Computed values

At the HSE06 level, CuCrSe2 in R3m shows an enthalpy of formation of -0.65 eV atom⁻¹.
According to r2SCAN+SOC, Ga₄InP₂Sb₃ in R3m (remark: doubtful: it includes the strain energy of another functional's geometry) has an enthalpy of formation of -0.27 eV atom⁻¹.
According to HSE06, Ti₂ZrSi₂ in P4/mbm has an enthalpy of formation of -0.81 eV atom⁻¹.
At the r2SCAN+rVV10 level, NbIn₃S₄ in I-43m shows an enthalpy of formation of -0.69 eV atom⁻¹.
According to PET-OMAD-S (machine-learned potential), ZnHg₂MgTe₄ in R3m has an enthalpy of formation of -0.36 eV atom⁻¹.
At the r2SCAN level, Al2S3 in Cc shows an enthalpy of formation of -1.26 eV atom⁻¹. As measured, Al2S3 (P61) has a formation enthalpy of -172.9 kcal/mol (298 K, combustion microbomb calorimetry).
According to PET-MAD-S 1.6 (machine-learned potential), LiH2N in P-421m (remark: doubtful: it includes the strain energy of another functional's geometry) has an enthalpy of formation of -0.53 eV atom⁻¹. Experiment gives LiH2N (I-4) a formation enthalpy of -0.4651 eV/atom (single crystal, 298 K).
At the r2SCAN level, V₂Ti₂CN in Imm2 shows an enthalpy of formation of -0.96 eV atom⁻¹.